Zn2Ni5Cu (#139) was studied in DFT-PBEsol, where its volume equals 11.0 A^3/atom.

Within DFT-PBEsol, Sc3Mn2IrSnGe2 (Amm2) (+3% uniaxial strain along [010]) is found to have a volume of 17.2 A^3/atom.